Computed values

Ba2CuAu3Sb4 in P-4m2, #115 | r2SCAN+rVV10 | 5d-projected local density of states at the Fermi level per eV per barium atom: 0.21 | 3d-projected local density of states at the Fermi level per eV per copper atom: 0.14 | 5d-projected local density of states at the Fermi level per eV per gold atom: 0.13 | 5s-projected local density of states at the Fermi level per eV per antimony atom: 0.034 | 5p-projected local density of states at the Fermi level per eV per antimony atom: 0.49